Calculated properties

Crystal; Functional; Framework energy relative to the quartz phase [kJ/mol per T]
AlPO4 molecular sieve with the ATO structure at 3.5 bar and 312 K; PBE-D3(BJ); 8.06
LAU-type SiO2 (270 K, 1 bar); PBE-D3(BJ); 11.5
STF-type SiGeO4 at 345 K and 6 bar; PBE-D3(BJ); 17.8